Calculations on CsLaS$_2$ [R$\bar{3}$m, no. 166] with HSE06 yield a volume per atom of 33 Å³ per atom.

Calculations on Sn$_2$PtS$_6$ [C2/m, no. 12] with SevenNet-l3i5+D3(BJ) (machine-learned potential) yield a volume per atom of 21 Å³ per atom.

With HSE06+D3, we obtain for LaH$_2$Br [C2/m, no. 12] a volume per atom of 19 Å³ per atom.

Calculations on TiGeTe$_4$ [Cmc2$_1$, no. 36] with rVV10 yield a volume per atom of 29 Å³ per atom.